Simulation summary

α-cristobalite SiO2(101) with 4.9 single silanols per nm², O atom (in CH3O3Zn; bonded to C, O and Zn) of the adsorbed product of the step O-ZnMe* + O3 → O-Zn(OOOMe)* (earlier: ZnMe2 binds at O-H and loses Me as CH4), coverage 0.61 per nm²; PBEsol ΔSCF on r²SCAN+rVV10 geometries (remark: its lab check passed, but had no case like this; the product may have lower forms; less sure, as electrons probably drifted into a level that the hole pulls down); EB(O 1s) (adsorbate-free surface E_vac = 0, calibrated to one experimental line): 539.87 eV; O 1s binding energy shift relative to the substrate peak: 1.93 eV
gas-phase oxidative addition Ru(PhEt) + H2S → RuH(PhEt)(SH), PhEt: ethylbenzene; ωB97M-V//ωB97X-D3(BJ) (ωB97X-V for some structures); Eckart tunneling enhancement factor at 100 °C for the highest TS of the reaction on the triplet surface: 1; Eckart tunneling enhancement factor at 200 °C for the highest TS of the reaction on the triplet surface: 1; Eckart tunneling enhancement factor at 300 °C for the highest TS of the reaction on the triplet surface: 1; Eckart tunneling enhancement factor at 400 °C for the highest TS of the reaction on the triplet surface: 1
amorphous Ga-Zn oxide (Ga:Zn = 5:1), O atom (bonded to 3 Ga at 1.84 to 1.87 Å), defect-free, quenched sample 5; LAK on r²SCAN geometries (remark: such values missed their lab check; a learned potential made the glass); ¹⁷O QCC (C_Q): 4.56 MHz
CHCCCHCHC(a) → CCHCHC(a) + CHC(a) on oxygen-precovered rhodium (211) at 5.6 O nm⁻², cell cross-section 1.07 nm^2; harmonic transition-state theory on r²SCAN+rVV10//rev-vdW-DF2 (remark: the same calculation in rev-vdW-DF2 missed its lab check on clean surfaces' barriers; the layer rearranges into a higher form than its reference, and a lower one may exist; the search may have missed a lower arrangement of the layer; the slab's lower magnetic state isn't used); decadic logarithm of the forward rate coefficient in s⁻¹ at 200 °C: 2.1; decadic logarithm of the forward rate coefficient in s⁻¹ at 300 °C: 4.1; decadic logarithm of the forward rate coefficient in s⁻¹ at 400 °C: 5.5; log10 of the backward rate constant in site⁻¹ s⁻¹ at 300 °C and unit coverages: -0.9
cobalt (Fm-3m, no. 225), Sn solute atom at the (111) surface, vicinal (332) face without reconstruction, 11.3 Å terraces separated by close-packed B ledges (triangular microfacets), one Sn solute per 7.3 Å of ledge, replacing an outermost-layer Co atom at the centre of the terrace; DFT (PBEsol) (remark: converged only to about 0.04 eV); work function change relative to the clean surface: -0.14 eV
molybdenum (Im-3m, no. 229), substitutional-interstitial Cu-C pair (Cu on the Mo site), supercell with 108 lattice sites; DFT (r2SCAN) (remark: not checked against measurements; the interaction reaches far, so further shells and periodic images may matter); maximum binding energy among the configurations examined (attraction positive): 0.811 eV
amorphous Al₂O₃ on (-201) β-Ga₂O₃, O atom (bonded to 2 Al at 1.76 to 1.78 Å with an angle of 127°; 4.8 Å from the defect's centre; 1.0 Å into the amorphous Al2O3 from the interface) at an O vacancy (charge 0; 1.0 Å into the amorphous Al2O3 from the interface) in a stack; hybrid DFT (HSE06) (remark: one small model of the interface; the glass has partly ordered); ground-state O partial charge from intrinsic atomic orbitals: -0.90 e
cyclo[C(CH₃)(SiCl)CHCHCHCH] adsorbed on Si-terminated ZrSi₂(021) (axes c < a < b); RPBE//rev-vdW-DF2 (remark: the same calculation in rev-vdW-DF2 missed its lab check); ΔE_form (ref. CH₄(g), SiH₄(g), HCl(g), H₂(g)): 6.88 eV
disilicon dinitride oxide (Cmc2₁, no. 36), Al-C pair (Al_Si–C_N), charge 0, C1 symmetry, local vibrational mode: the only one, in a phonon gap; PBEsol at r²SCAN's lattice (remark: its lab check passed, but had no case like this); harmonic vibrational frequency: 845 cm^-1
isolated Pt adatom on single-layer hexagonal BN; r²SCAN+rVV10; adatom–N bond length (shortest) at the most stable site: 2.00 angstrom; adatom height at the lowest-energy site, relative to the outermost atom of the clean surface: 2.14 angstrom; atoms-in-molecules (AIM) charge at the lowest-energy site: -0.10 e; adatom local spin magnetic moment, magnitude, by Hirshfeld analysis at the energetically most favorable site: 0.00 μB
zinc-blende ZnSe, Ge replacing Zn (Ge_Zn), neutral charge state, defect density 1×10²⁰ cm⁻³; HSE06 (partly with r²SCAN force constants) + T-matrix and Boltzmann transport (remark: the same calculation in r2SCAN missed its lab check; from a small supercell, whose images affect the defect strongly); average phonon-defect scattering rate at 0.5 THz due to force-constant changes only: 0.83 ns⁻¹; average phonon-defect scattering rate at 1 THz due to force-constant changes only: 73 ns⁻¹; average phonon-defect scattering rate at 1.5 THz due to force-constant changes only: 83 ns⁻¹; average phonon-defect scattering rate at 2 THz due to force-constant changes only: 47 ns⁻¹; average phonon-defect scattering rate at 3 THz due to force-constant changes only: 26 ns⁻¹
Hf₀.₅Zr₀.₅O₂ in the polar orthorhombic Pca2_1 structure with La replacing 3.12% and Gd replacing 3.12% of the cations, charge-balanced by vacancies on 1.56% of the O sites, fully relaxed, one Hf₁₅Zr₁₅LaGdO₆₃ SQS, lowest unconstrained polarization switching pathway found for 32 f.u.; r²SCAN+rVV10 (remark: not checked against measurements); polarisation switching barrier: 40.3 meV per formula unit
amorphous InGaO_x (In/Ga = 3/1), O atom (bonded to 3 In; 2.28 Å from the defect) at an O vacancy holding two H (charge 0; as two H on metals; the missing O was bonded to 2 In and 2 Ga; nearest metals Ga at 1.8 Å, In at 2.3 Å, Ga at 2.5 Å, In at 2.6 Å and Ga at 3.5 Å); DFT (r2SCAN) (remark: such values missed their lab check; a learned potential made the glass); ¹⁷O QCC (C_Q): 6.27 MHz; EFG asymmetry parameter η: 0.33
reaction Ru(C2H5)Cp(CO)2* + O* → Ru(CH3CH)Cp(CO)2* + OH* on Ru(10-15) precovered with 5.9 O per nm², cell cross-section 1.69 nm^2; harmonic transition-state theory on optB88-vdW//rev-vdW-DF2 (remark: the same calculation in rev-vdW-DF2 missed its lab check on clean surfaces' barriers; the layer rearranges into a higher form than its reference, and a lower one may exist; the search may have missed a lower arrangement of the layer; may be too fast, as any rise to the separated fragments isn't counted); base-10 logarithm of the per-site forward rate constant in s⁻¹ at 200 °C and unit coverages: -0.5; base-10 logarithm of the per-site forward rate constant in s⁻¹ at 300 °C and unit coverages: 1.8; base-10 logarithm of the per-site forward rate constant in s⁻¹ at 400 °C and unit coverages: 3.5
ligand substitution in aqueous medium according to [Fe(C₂H₄NO₂)₂(H₂O)₂]⁺ + C₂H₄NO₂⁻ → [Fe(C₂H₄NO₂)₃] + 2 H₂O, ligand, in any protonation state: glycinate; ωB97M-V/SMD//B3LYP-D4 with no outer waters (remark: this method missed its lab check; the method's mean absolute error on like measurements is 9.3 log units); log10 of the stability constant at 25 °C: 16.2; ΔG°_rxn(25 °C): -92.4 kJ/mol
ordered GeSe₀.₂₅S₀.₇₅ (P-1, no. 2), F in an interstitial position (Fᵢ), ordered alloy; hybrid DFT (HSE06) (remark: a lower state may be missing; this method missed its lab check); transition level ε(+/-) measured from the VBM: 1.01 eV; transition level ε(+/-) measured down from the CBM: 0.62 eV